Calculated properties

| crystal | symmetry | theory | remark | result |
|---|---|---|---|---|
| Sc3In2Ga3BAl3N12 | P3 | HSE06 hybrid DFT | - | calculated band gap E_g 2.8 eV |
| ordered Hf0.875Zr0.125C | P4/mmm | PW91 | doubtful: it includes the strain energy of another functional's geometry | formation energy from the elements -1.0 eV/atom |